Within HSE, substitutional Li on the Ga site (Li_Ga) in beta-gallium(III) oxide (C2/m) (charge +1, spin 3/2, on the Ga site with 4 O at a mean 1.84 Å, about Cs symmetry, nucleus: Ga with 4 O at 1.82 to 1.89 Å, 3.54 Å from the atom with the most spin, mean of 2 alike) (remark: the ground state is unsure; the sign means little, as η is near 1) is found to have a ⁶⁹Ga quadrupolar coupling constant CQ of -23.7 MHz and a quadrupolar asymmetry parameter ηQ of 0.99.
The Y–vacancy complex (Y_Zr–V_O) in HZO (Pc) (on the O sublattice with 1 Hf and 2 Zr neighbours, average bond length 2.11 Å, total magnetization 1 μB for q = 0 and 0 μB for q = -1, in a metastable structure at q = -1) was studied in HISS (remark: the pair isn't bound at some charges; such barriers missed their lab check, and real ones can be far lower), where its classical e⁻ capture barrier (CCD curve crossing, q_initial = 0) equals 0.06 eV and its activation barrier for capture of an electron at charge 0, Marcus model equals 0.05 eV.